Hf₂ZrSnSe₈, 2D form
functional: LDA
remark: doubtful: it includes the strain energy of another functional's geometry
mixing enthalpy ΔH_mix with respect to Hf₃ZrSe₈ and ZrSn₃Se₈ in the same 2D structure: 23.59 meV per atom